CH2C(O)CHC(CH2)O + O → CH2C(O)CHC(CH)O + OH reaction with all species adsorbed on Ru(0001)
functional: rev-vdW-DF2
remark: this method missed its lab check
transition-state energy relative to the separately adsorbed reactants: 1.98 eV